Crystal	Space group	Theory	Remark	Energy of formation [eV per atom]
Br₂LiTl	P4/mmm, No. 123	PET-OMAD-S (machine-learned potential)	-	-1.10
B₂NP	R3m, No. 160	PBE	doubtful: it includes the strain energy of another functional's geometry	-0.26